Simulation summary

| Crystal | Case | Functional | Remark | Log10 of the rate constant in cm³ molecule⁻¹ s⁻¹ (100 °C, high-pressure limit) | Log10 of the rate constant in cm³ molecule⁻¹ s⁻¹ (200 °C, high-pressure limit) | Log10 of the rate constant in cm³ molecule⁻¹ s⁻¹ (300 °C, high-pressure limit) | Log10 of the rate constant in cm³ molecule⁻¹ s⁻¹ (400 °C, high-pressure limit) |
|---|---|---|---|---|---|---|---|
| the gas-phase protolysis SiH(N(CH3)2)3 + HBr → SiHBr(N(CH3)2)2 + HN(CH3)2 | - | transition-state theory with Eckart tunneling on r2SCAN-D4//ωB97X-D3(BJ) | the same calculation in ωB97M-V missed its lab check on rates; overstated, as the saddle lies below the reactants | -11.6 | -12.1 | -12.4 | -12.6 |
| the gas-phase protolysis SiCl(CH3)(OCH3)2 + CH3OH → SiCl(OCH3)3 + CH4 | - | transition-state theory with Eckart tunneling on PBE0-D3(BJ)//ωB97X-D3(BJ) | the same calculation in ωB97M-V missed its lab check on rates | -36.4 | -32.1 | -29.2 | -27.1 |
| gas-phase abstraction Ni(Me-amd)2 + CH3 → Ni(CH3NC(CH2)NCH3)(Me-amd) + CH4 | Me-amd: N,N'-dimethylacetamidinate | transition-state theory with Eckart tunneling on PBE0-D3(BJ)//ωB97X-D3(BJ) | not checked against measurements | -16.4 | -15.8 | -15.4 | -15.0 |
| gas-phase protolysis Rh(acac)(cod) + (CH3)2NNH2 → Rh(CH3N(CH3)NH)(cod) + Hacac | Hacac: acetylacetone (enol), acac: acetylacetonate, cod: 1,5-cyclooctadiene | transition-state theory with Eckart tunneling on ωB97M-V//ωB97X-D3(BJ) | this method missed its lab check on rates | -27.1 | -24.7 | -23.2 | -22.1 |